Computed values

Crystal; Symmetry; Case; Functional; Result
LiCd; R-3m; -; PBEsol; cell volume per atom 18.7 A^3/atom
PbTeO3; P2_1/m; uniaxial strain ∥ [010]: -2%; r2SCAN+rVV10; electron effective mass 1.66 m_0
Zr2Ge2SeS; P4mm; -; PET-OMAD-S (machine-learned potential); cell volume per atom 18.0 A^3/atom
Mg2ZnCu3; R-3m; -; LDA; cell volume per atom 13.7 A^3/atom
ZrS2; -; 2D sheet, in-plane εxx = εyy = -1.5%; PBEsol; electron affinity χ 5.41 eV
Rb3Cl2Br; P-6m2; -; PET-MAD-S 1.6 (machine-learned potential); cell volume per atom 37.7 A^3/atom
Zr4C3N; Pm-3m; -; PBEsol; E_form -1.33 eV atom⁻¹
SnSi3O8; Pmm2; -; PBE; electron effective mass 0.33 m_0